Simulation summary

Formula	Space group	Functional	Compression modulus [GPa]
Li2HgSiSe4	I-42m, No. 121	rev-vdW-DF2	36
Rb2SiH6	Fm-3m, No. 225	MACE-MPA-0 (machine-learned potential)	26
CaAgZn2Al	Imm2, No. 44	MACE-MPA-0 (machine-learned potential)	53
Sc2TiSe4	Cmmm, No. 65	PET-OMat-S (machine-learned potential)	62
SrSnZnSb2	Cmc2_1, No. 36	PET-MAD-S 1.6 (machine-learned potential)	39
ScHfN2	P63/mmc	MACE-MPA-0 (machine-learned potential)	218
TaNb3As4	C2	PBEsol	181
Al2STe2	Imm2, No. 44	HISS	25
TiNbTaN3	Cm, No. 8	PET-OMAD-S (machine-learned potential)	290
Ba2Bi2O2Te2S	C2/m, No. 12	PBEsol	42
CaRhP	P-6m2, No. 187	PET-OMat-S (machine-learned potential)	93
La2GaTe	R-3m, No. 166	PET-MAD-S 1.6 (machine-learned potential)	51
Zr4GaGeC2	P-6m2, No. 187	PBEsol	146
NaZnP	P-6m2	PBEsol	46
TaAu	Pmma, No. 51	PET-OMat-S (machine-learned potential)	187
ZrZnCu4	F-43m, No. 216	PET-OMat-S (machine-learned potential)	126
FeNi4	Immm	PET-OMat-S (machine-learned potential)	181
Pb4Sb2O	I4/mmm	PBEsol	56
Zn4S2SeTe	I-4, No. 82	Stillinger-Weber (force field)	82
LaIr3Rh2	P6/mmm	PET-OMat-S (machine-learned potential)	194
YFClI	R3m, No. 160	SevenNet-l3i5+D3(BJ) (machine-learned potential)	24
Ta4ZrVN6	P-6, No. 174	PBEsol	301
V6CN2	P312, No. 149	HSE06	302
CuNiSb	F-43m, No. 216	MACE-MPA-0 (machine-learned potential)	94